First-principles data

According to DFT (PBEsol), AgAl3 [Cmmm] (+1.6% uniaxial strain along [010]) has a maximum distance from Al to its first-shell neighbors of 2.877 angstrom. At the DFT (PBEsol) level, AlTaO4 (aluminum orthotantalate) [C2/c] (under biaxial strain of +1.5% in the (001) plane) shows a maximum distance from Al to its first-shell neighbors of 1.825 angstrom and a perpendicular strain ε⊥ along the (001) normal of -1.660 %. At the DFT (PBEsol) level, Al4 As1 Sb3 [Cm] (under biaxial strain of -1.5% in the (010) plane) shows a maximum distance from Al to its first-shell neighbors of 2.669 angstrom and a perpendicular strain ε⊥ along the (010) normal of 1.053 %. At the DFT (PBE) level, Al2 Ni3 Pt3 [Pmmm] shows a maximum distance from Al to its first-shell neighbors of 2.769 angstrom.